At the r2SCAN level, a free-standing 1.19 nm thick (101) film of MoSi2 (I4/mmm) (12 atomic layers, both faces Si-terminated and cut 0.99 Å above the next Mo layer, with 7.4 Cl atoms/nm² adsorbed in an ordered layer on the top face, 300 K, current along [010], by projection on atomic spheres) (remark: the adsorbed atoms are so close that they probably repel and overlap) shows a fraction of the ballistic conductance carried by layer 12 from the top (Si) of 8.6 %.
At the HSE06 level, the Ti$_\text{Hf}$–Mg$_\text{Hf}$ center in polar orthorhombic HfO$_2$ (#29) (charge -1, spin 1/2, about C1 symmetry, nucleus: Mg with 7 O at 2.08 to 2.46 Å, part of the defect, 2.08 Å from the atom with the most spin) (remark: this charge is never the stable one; the electron may be partly the host's own) shows a C$_Q$(²⁵Mg) of 9.35 MHz, an asymmetry parameter η of 0.38, a spin density integrated over the atom's Voronoi cell of -0.005 electrons, a spin-up minus spin-down s occupation in the atom's PAW sphere of -0.001 electrons and a p contribution to the site's PAW-sphere spin magnetisation of -0.001 electrons.
According to one-shot HSE06 on r²SCAN+rVV10 orbitals and geometries, a free-standing (101) film of 6 cation layers cut from tetragonal (P42/nmc) ZrO2 (indexed on a 3.6 × 3.6 × 5.2 Å cell, bare, doped with 1 Be for Zr and 1 O vacancy per 45 Å² cell, dopants in the second cation layer) (remark: the same calculation in r2SCAN+rVV10 missed its lab check; the doped film is only metastable; the doped film is only metastable with the dopants in the middle) has a Be segregation energy relative to the film center, negative when favorable of -0.998 eV per Be.
At the RPBE//rev-vdW-DF2 level, the reaction IrCp(CO)2* → Ir(CO)2* + (Cp)* on Ir(111) precovered with 5.6 NH per nm² (simulation cell of 1.61 nm² in the surface plane) (remark: the layer rearranges into a lower form than its reference; the layer has a lower arrangement that the search missed; the barrier may be too high, as the path starts above the reactants' lowest state; counts from the reactant's rearranged layer; the top may be too high, as its layer is in a higher form than the reactant's; the search may have missed a lower arrangement of the layer; no saddle was found on the path) shows an energy barrier of the proposed pathway from the adsorbed reactant of 2.36 eV.
According to HSE06 on r²SCAN geometries, an O atom (bonded to 2 In and 2 Ga; to 2 In and 1 Ga without the defect; 2.42 Å from the defect) at an O vacancy with one H 2.0 Å away (charge -1; as H on metal; the missing O was bonded to 3 In; the metals nearest to the vacant site are In at 1.7 Å, In at 1.7 Å, In at 2.2 Å, Ga at 3.6 Å and Ga at 3.6 Å) in a-InGaZnO (In:Ga:Zn = 3:1:2) (remark: such values missed their lab check; a learned potential made the glass; metals trap two of the electrons, and in HSE06 such forms are almost never as stable as charge +1; the sign means little, as η is near 1) has a ¹⁷O quadrupole coupling C_Q (eQV_zz/h) of -2.36 MHz.
According to G0W0@ωB97X-D3(BJ)//ωB97X-D3(BJ), gaseous RuH(PF3)2 (name: hydridobis(trifluorophosphine)ruthenium) (remark: not checked against measurements) has an ionisation energy of occupied level 19, counted from the highest, degenerate levels grouped of 39.4 eV.
According to PBEsol on rescaled r²SCAN geometries, an added oxygen atom in amorphous Ni$_{50}$Zr$_{50}$ (not ZPE-corrected, mean across cells) (remark: not checked against measurements; for H in metallic glasses such barriers are mostly above the measured ones; a learned potential made the glass) has an E$_a$ per atom for permeation from triplet O$_2$(g) of -3.43 eV.
According to RPBE//rev-vdW-DF2, the reaction cyclo[CCH2CH2CHCCHCH2CH]* → cyclo[CCHCH2CHCCHCH2CH]* + H* on Pt(111) (remark: not checked against measurements) has a reaction energy with each species adsorbed separately of 0.09 eV.
According to RPBE on r²SCAN+rVV10 geometries, the short-circuited RuO$_2$(100)/Pca2_1-Hf$_{0.5}$Zr$_{0.5}$O$_2$(001)/RuO$_2$(100) heterostructure with each electrode terminated by its O plane (8 cation planes thick, ordered alloy, rutile RuO2 strained to fit the film, abrupt single-domain model, polarization counted from cubic fluorite, with 1 O removed for each outermost cation at its top interface, polarized toward the top interface) (remark: not checked against measurements; an electrode reconstructed) has an out-of-plane internal field E$_{int}$ in the film (positive if parallel to the polarization) of -5.8 MV/cm.
At the HSE06 level, the S_N substitutional defect near the SiO$_2$/GaN interface, polar-face model (depth 3.9 Å in the GaN, Ga-polar (0001) face against SiO$_2$, interface 1) (remark: one site in one model; shallow levels aren't counted) shows a charge state stable throughout the band gap of GaN of 1 e.
At the ωB97M-V//ωB97X-D3(BJ) level, the vapor-phase abstraction reaction of Ta(CH$_3$)$_3$Cl$_2$ with bromine atoms producing Ta(CH$_2$)(CH$_3$)$_2$Cl$_2$ and HBr (remark: this method missed its lab check on activation energies; the saddle lies below the separated products) shows an enthalpy barrier at 298 K with respect to the free reactants on the doublet potential energy surface of 41.9 kJ/mol.
At the r²SCAN with semicore states level, a Ga atom (bonded to 5 O at 1.85 to 1.99 Å) (the higher in coupling of 2 such) in amorphous gallium zinc oxide with an atomic Ga:Zn ratio of 5:1 (no defects, quench #6) (remark: such values missed their lab check; a learned potential made the glass) shows a C_Q(⁷¹Ga) of 10.0 MHz.
According to HISS, the O$_\text{i}$ defect in periclase (MgO) (spin-polarized, total moment 1 μB at charge state +1 and 0 μB at charge state 0) (remark: such values missed their lab check) has a vertical emission energy for radiative capture of an electron by the defect in charge state +1 of 5.07 eV and an optical ionization energy (vertical) for hole detrapping from charge +1 of 2.74 eV.
At the optB88-vdW on rev-vdW-DF2 geometries level, an ordered monolayer of the amine C18H39N (R-NH2 → RNH2*, R = octadecyl) on bare GaN(10-10) (remark: this kind of calculation missed its lab check; at one density or more, protons moved, so the layer isn't quite the equation's product) shows an optimal packing density among 2.43, 3.04 and 4.06 (lowest energy per molecule) of 3.04 molecules/nm².
According to BEEF-vdW on rescaled rev-vdW-DF2 geometries, a layer of atomic O on the Ru(10-11) surface (15.1 O atoms/nm²) (remark: the same calculation in rev-vdW-DF2 missed its lab check on pure metals) has a mean E$_{ads}$ per O from H$_2$O(g) with release of H$_2$(g), negative for exothermic adsorption of 0.50 eV.
According to LAK ΔSCF on r²SCAN geometries, a metal with a share of the trapped electrons at an O vacancy holding one H (charge -1; with two electrons trapped on metals) in amorphous gallium zinc oxide with an atomic Ga:Zn ratio of 1:2 (remark: not checked against measurements; a learned potential made the glass; without the cell's charged background, about 0.2 eV higher per unit of positive charge; some sites may ionize in a larger cell; some sites include a lasting rearrangement of the glass; most sites are probably less stable than at charge +1) has a mean Ga 2p core-level binding-energy shift over 18 Ga sites (relative to the Ga mean in the defect-free film) of -0.56 eV, a minimum Ga 2p core-level shift (CLS) across 18 Ga sites, referenced to the mean Ga binding energy in the defect-free film of -1.14 eV, a Ga 2p core-level shift (CLS) from the mean Ga 2p BE of the defect-free film, maximum across the 18 sites that are Ga of 0.14 eV, a mean Zn 2p core-level binding-energy shift over 25 Zn sites (relative to the Zn mean in the defect-free film) of -0.11 eV, a minimum Zn 2p core-level shift (CLS) across 25 Zn sites, referenced to the mean Zn binding energy in the defect-free film of -0.69 eV and a Zn 2p core-level shift (CLS) from the mean Zn 2p BE of the defect-free film, maximum across the 25 sites that are Zn of 0.52 eV.
At the PBEsol level, Si diffusion along the Σ7 (321)[-111] symmetric tilt grain boundary in bcc W (remark: the same calculation in r2SCAN missed its lab check) shows a diffusion activation energy along [$\bar{1}$11], including any defect formation of 0.87 eV, a diffusion activation energy along [1$\bar{4}$5], including any defect formation of 4.54 eV, an activation energy in the easiest direction minus the bulk value of -4.10 eV and an activation energy of the triple product sδD_gb minus that of bulk diffusion (easiest direction) of -5.32 eV.
At the r²SCAN on HSE06 geometries level, the Pt$_\text{Ge}$ defect in alpha-Ge (at the measured lattice, charge +1, spin 1/2, about C3v symmetry, nucleus: Ge with 1 Pt at 2.41 Å and 3 Ge at 2.44 to 2.48 Å, 2.41 Å from the atom with the most spin, mean of 3 alike) (remark: sensitive to the k-mesh; rough, as it's sensitive to the k-mesh; the isotropic part lacks core polarization) shows an isotropic component of the germanium-73 hyperfine tensor of -4.52 MHz and a b(⁷³Ge) (hyperfine tensor with A∥ = a + 2b) of -1.38 MHz.
According to r²SCAN+rVV10, an antiparallel bilayer of CdI2-type ZnBr2 on ZrSe2 with its upper layer shifted 7/12 of the cell's long diagonal from AbC CbA stacking (bottom-up stacking notation with anions in capitals, lattice-matched by strain, the AbC AcB registry lies at 1/3) (remark: not checked against measurements) has an energy referenced to the AbC AcB stacking order of 14.48 meV per unit cell, an interlayer distance between facing atomic planes of 3.308 Å and an electrostatic potential of the top vacuum region relative to the bottom one of 70.3 mV.
According to r²SCAN ΔSCF on r²SCAN+rVV10 geometries, an N atom (in C2H6N; bonded to 2 C, and to Si of the surface) of reacted Sn(NMe2)4 (split into C6H18FN3Sn (with F from the slab, with no bond to the surface) and C2H6N (on Si)) on Si(100)-(2×1), with one F on each dimer atom (coverage 0.85 per nm²) (remark: its lab check passed, but had no case like this; other products may be lower) has a N 1s BE (vs. E$_{vac}$ of the adsorbate-free surface, one-point calibration to experiment) of 404.02 eV.
At the r²SCAN+rVV10 level, CHF$_3$ adsorbate on a clean In$_{0.5}$Ga$_{0.5}$As(110) substrate (intact molecule, surface coverage 0.69 nm^-2) (remark: the alloy is an ordered stand-in) shows a surface preparation energy (distortion to the adsorption geometry) of 0.00 eV, an adsorbate distortion energy of 0.02 eV, an interaction energy between the distorted adsorbate and distorted surface of -0.34 eV, a change in nonlocal dispersion energy on adsorption of -0.15 eV, a ΔZPVE upon adsorption of 0.01 eV and a maximum harmonic frequency of the adsorbate of 3111 cm⁻¹.
According to r2SCAN, near-interfacial arsenic vacancy in the Al$_2$O$_3$/In$_{0.5}$Ga$_{0.5}$As(110) system (depth 3.1 Å into In$_{0.5}$Ga$_{0.5}$As from interface 1 (top In$_{0.5}$Ga$_{0.5}$As(110)/Al$_2$O$_3$ interface), bonded to 2 Ga and 2 In) (remark: one site in one model; includes a wider rearrangement of the stack; not converged with the cell's size; the same calculation in HSE06 missed its lab check) has an E$_t$ − E$_v$ (+1/0), In$_{0.5}$Ga$_{0.5}$As of 0.03 eV.
According to r2SCAN, an In atom (bonded to 5 O; to 6 O without the defect; 2.26 Å from the defect) at an O vacancy (charge +2; the missing O was bonded to 2 In, 1 Ga and 1 Zn; nearest metals In at 2.3 Å, Zn at 2.3 Å, In at 2.9 Å, Ga at 2.9 Å and Ga at 3.4 Å) in amorphous In-Ga-Zn oxide (In:Ga:Zn = 2:3:1) (remark: such values missed their lab check, which had only other elements; a learned potential made the glass) has a ¹¹⁵In NMR quadrupolar coupling parameter C_Q of -196 MHz and an electric field gradient asymmetry parameter of 0.68.
According to HSE06, Tc on Ti's site in tetragonal SrTiO3 (I4/mcm) (charge -1, spin 1, about C2h symmetry, nucleus: Tc with 6 O at 1.98 to 2.02 Å, part of the defect and with the most spin) (remark: some of the distortion may be the host's own) has a spin density integrated over the atom's Voronoi cell of 1.719 electrons, a spin-up minus spin-down s occupation in the atom's PAW sphere of 0.006 electrons, a p contribution to the site's PAW-sphere spin magnetisation of 0.005 electrons, a d contribution to the site's PAW-sphere spin magnetisation of 1.646 electrons and a f-projected spin magnetization within the atom's PAW sphere of 0.001 electrons.